Calculated properties

Formula; Space group; Case; Theory; Film refractive index at 237 nm; Imaginary refractive index k of the film at 237 nm
Ca2LaBiTe2; P-3m1; gap: HSE06, wavelength: 237, period: 100, width: 30, height: 150; r2SCAN with the gap of HSE06, with independent particles; 2.32; 2.00